Simulation summary

Task: estimate the r²SCAN result for Ti₂Nb₈Mo (C2/m, monoclinic).
Answer: volume 18 Å³/atom

Q: What does r²SCAN give for K₂MgNpO₆ (Fm3̄m, cubic)?
A: The net moment is 0.1 μB/atom.